DFT results

When a near-interfacial V_Si center in an Al2O3-on-Si(001) stack (1.8 Å into the Si from interface 2, the lower (001) face of Si against Al2O3, at a site bonded to 4 Si, Fermi level at the VBM of Si, against Si) is calculated with r2SCAN meta-GGA (remark: one site in one model; the defect moves or rebonds away from this site; includes a wider rearrangement of the stack; not checked against measurements), the formation energy (charge 0) is 1.75 eV.
When a Ga vacancy near the Al2SiO5/GaN(0001) interface (3.5 Å into GaN from interface 1, Ga-face (0001) GaN against Al2SiO5, site bonded to 4 N, E_F at the GaN VBM, μ_Ga from α-Ga) is calculated with HISS (remark: one site in one model; the defect moves or rebonds away from this site; includes a wider rearrangement of the stack; not converged with the cell's size; an unsure charge correction; a hybrid's energy for a metal is a doubtful reference; not checked against measurements), the formation energy (charge +4) is 0.07 eV.